Computed values

crystal, system, method, shortest bond length from Zn to the ligand's phosphoryl O [angstrom], longest Zn–O bond to the ligand's phosphoryl groups [angstrom], bond length from Zn to the ligand's phosphoryl OH [Å], shortest Zn–O_w bond distance [angstrom], Zn–H2O bond length (max) [angstrom]
aqueous-phase [Zn(H₂PO₄)₃(H₂O)₃]−, "octahedral, singlet, ligand bound by 2 phosphoryl O and 1 phosphoryl OH, protonated at coordinated phosphoryl O and phosphoryl O ×5; ligand, in any protonation state: phosphate", B3LYP-D4/C-PCM with no outer waters, 2.061, 2.113, 2.246, 2.114, 2.155